1. rhombohedral Sr8Ir4CoPt3 in R3m, #160: DFT (r2SCAN) (remark: doubtful: it includes the strain energy of another functional's geometry) excess enthalpy over a mechanical mixture of R3m Sr2IrPt and R3m Sr2IrCo -16.98 meV atom⁻¹